Simulation summary

r²SCAN+rVV10 run on clean molybdenum (110) surface, bis(acetylacetonato)dioxomolybdenum adsorbed on a full inhibitor layer of (dimethylamino)trimethylsilane (bound by SiMe3(NMe2) → SiC5H14N* + ½ H2; 2.0 per nm²), 1.54 nm² of surface per supercell (remark: not checked against measurements; the inhibitors move aside, over an unknown barrier) finished: energy of molecular adsorption, with negative values meaning bound = -3.69 eV